Calculated properties

Task: estimate the r2SCAN meta-GGA result for B substituting for Si at the (112)[1-10] symmetric tilt grain boundary in C11b MoSi2 (1.22 solute atoms per nm²) (remark: not checked against measurements).
Answer: ΔE_seg, most stable site, referenced to the like site in bulk MoSi2 (negative for binding) -1.34 eV